Computed values

Formula, Symmetry, Case, Theory, Remark, Result
diamond-cubic Ge, Fd-3m, "interstitial vanadium (V, which isn't a vacancy), at the measured lattice, charge +2, spin 3/2, about Td symmetry, nucleus: Ge with 4 Ge at 2.45 to 2.52 Å and 1 V at 2.86 Å, 2.86 Å from the atom with the most spin, mean of 6 alike", DD-PBE0 on HSE06 geometries, -, site spin magnetisation (Voronoi-cell integration) 0.054 electrons
amorphous In-Ga-Zn oxide (In:Ga:Zn = 1:3:6), -, "Ga atom (bonded to 4 O; 3.30 Å from the defect) at an O vacancy holding one H (charge -1; as H on metal; the missing O was bonded to 2 Ga and 1 Zn; nearest metals Ga at 1.7 Å, Zn at 1.9 Å, Ga at 2.5 Å, Zn at 3.2 Å and Ga at 3.3 Å)", LAK on r2SCAN geometries, "such values missed their lab check; a learned potential made the glass; it may ionize in a larger cell; metals trap two of the electrons, and in HSE06 such forms are almost never as stable as charge +1", C_Q(⁷¹Ga) 10.3 MHz
gas-phase dissociative electron attachment e⁻ + SnMe3(SMe) → SnMe3⁻ + SMe, -, -, CCSD(T)//ωB97X-D3(BJ), not checked against measurements, 0 K thermochemical threshold energy 1.50 eV
"w-AlN(0001) capacitor (Pt(111) electrodes, shorted, V = 0)", -, "8 cation planes thick, fcc Pt strained to fit the film, abrupt single-domain model, with 1 N added for each outermost cation at its top interface, polarized away from the top interface, at the interface that the polarization points away from", r2SCAN+rVV10, not checked against measurements; an electrode reconstructed, "density of atomic contacts across the interface between film-side N and electrode-side Pt 12.0 per nm²; minimum d(N–Pt) across the interface (film N, electrode Pt) 1.95 angstrom; average N(film)–Pt(electrode) bond length 1.96 angstrom"
"zinc-blende ZnS(110), with one H2S for each top Zn, a third of them split into SH and H", -, "C atom (in C6H7N; bonded to 2 C and N) of reacted aniline (bonded to the surface, from which H2S came loose), coverage 0.82 per nm²", PBEsol ΔSCF on r2SCAN+rVV10 geometries, "not checked against measurements; the surface is metastable, as it has a lower form; other products may be lower", C 1s core-level shift relative to C bonded to N and 2 C in gas-phase aniline -0.80 eV
β-Si3N4, P63/m, "C on Si's site next to a vacancy of N, on the N site with 3 Si neighbours at a mean 1.73 Å, net spin 1 μB at charge +2 and 0 μB at charge +1", r2SCAN, one charge is never the lowest (negative U); one charge would lose its carrier to a band, "configuration coordinate displacement ΔQ for the +2/+1 transition 2.76 amu^½ Å; max. atomic displacement, +2/+1 0.34 angstrom"
"Ti(CH3)Cl3 + Si2Cl6 → Ti(SiCl3)Cl3 + SiCl3CH3 (silylation, gas phase)", -, -, CCSD(T)//ωB97X-D3(BJ), not checked against measurements, enthalpy of reaction at 298 K -22.9 kJ/mol
Br_Te in free-standing monolayer 2H-MoTe2, -, -, HSE06, a charge is only barely stable; such values missed their lab check, acceptor ionization energy (0/-1) 1.42 eV; trap depth E_c − E_t (0/-1) 0.15 eV; vacuum-referenced (0/-1) charge transition level -3.79 eV
hydroxylated α-Al2O3(0001) (15.3 bridging OH nm⁻²), -, "reaction O-H* + GeBr4 → O-GeBr3* + HBr (first ligand exchange), lateral cell size 1.37 nm²", r2SCAN+rVV10, the saddle covers only part of the step, change in zero-point energy from the adsorbed initial state to the transition state -0.14 eV; zero-point energy correction to the transition-state energy relative to the separated reactants -0.13 eV
Hf(CH3O)3(NH2) + NH3 → Hf(CH3O)2(NH2)2 + CH3OH (gas-phase protonolysis), -, -, CCSD(T)//ωB97X-D3(BJ), the same calculation in ωB97M-V missed its lab check on transition metals' reaction enthalpies, enthalpy of reaction at 298 K 73.5 kJ/mol
reaction Ir(CH2CHCHCH2)(Cp)* → Ir(CH2CHCHCH2)* + (Cp)* on Ir(211) precovered with 7.7 O per nm², -, lateral cell area: 1.82 nm², rev-vdW-DF2, "this method missed its lab check on clean surfaces' barriers; the barrier may be too high, as the path starts above the reactants' lowest state; the clean surface was searched harder than the layer; DFT didn't follow the whole path; the clean surface's value is doubtful", "ΔE_a,app (covered − clean), with gas-phase reference states 3.91 eV"
the gas-phase protolysis TaCp(CO)4 + HBr → TaBr(CO)4 + CpH, -, -, ωB97X-D3(BJ), -, ΔS of reaction at 1 bar and 298 K 22.9 J/(mol K); ΣZPE(products) − ΣZPE(reactants) 8.0 kJ/mol